DFT results

Nb2Ta2SeS11 (space group Pm, no. 6)
functional: r2SCAN+rVV10
remark: doubtful: it includes the strain energy of another functional's geometry
energy of mixing from Ta4SeS11 and Nb4SeS11 in the Pm structure: -0.950 meV/atom